DFT results

When V_In + H near the interface of a-HfO2 on a-In2O3 (a-In2O3 side of interface 1, d = 3.0 Å) is calculated with HISS (remark: one site in one model; includes a wider rearrangement of the stack; the same calculation in HSE06 missed its lab check), the (+4/-1) charge transition level above the a-In2O3 VBM is 1.51 eV and the (-1/-2) charge transition level above the a-In2O3 VBM is 1.62 eV.